Within mBEEF, AuAg5 [P4/mmm] is found to have a cell volume per atom of 17 Å3/atom.
indium carbide (In2C) [P6_3/mmc] was studied in PET-MAD-S 1.6 (machine-learned potential), where its cell volume per atom equals 19 Å3/atom.
Within r²SCAN, NbRu intermetallic [P4/nmm] is found to have a density of states N(E) averaged over approximately EF ± 0.2 eV of 0.897 states/eV per atom, an average Fermi velocity of 3.291 10⁵ m/s, a ħω_p (directional average) of 4.920 eV, an intraband plasma energy for polarisation parallel to the basal plane of 5.474 eV, an ωp ∥ c of 3.564 eV and a ρ0λ averaged over transport directions of 9.190 10⁻¹⁶ Ω m².
Within r²SCAN, GaB3P2Sb2 [Cmm2] (on the lattice of AlB3P2Sb2) is found to have a theoretical band gap Eg of 0.0 eV.
Within optB88-vdW, SrLiBi intermetallic [P6_3/mmc] is found to have a Debye temperature ΘD from the average sound velocity of 229.9 K.
chromium diselenide [R-3m] was studied in PBEsol+DMFT, where its largest screened d-shell local moment in the paramagnetic phase equals 2.710 μ_B and its maximum equal-time d-shell moment equals 3.075 μ_B.
Hg4Zn2S3Se3 [P3m1] (-2.25% biaxial strain in the (0001) plane) was studied in HSE, where its theoretical minimum direct band gap equals 0.365 eV, its energy relative to the unstrained structure equals 8.135 meV atom⁻¹ and its average in-plane stress (σxx + σyy)/2 (tensile > 0) equals -2.303 GPa.
Sc2InN3 [P-3m1] was studied in GW (G0W0 from r2SCAN), where its theoretical band gap Eg equals 2.1 eV.
OsNi5 intermetallic [Cmmm] was studied in HSE, where its softest optical mode frequency at q = 0 (negative if unstable) equals 137.9 cm-1.
orthorhombic copper germanate was studied in r2SCAN+D3(BJ) (remark: not the ground state), where its largest Cu–ligand distance in the first coordination shell equals 1.933 Å.
Cr2TiNbHf2N6 [C2] was studied in PET-OMat-S (machine-learned potential), where its formation energy equals -1.2 eV per atom.
Within PET-OMat-S (machine-learned potential), Cu6SnWSe4S4 [Imm2] (+1.6% biaxial strain in the (010) plane) is found to have a cell volume per atom of 22 Å3/atom.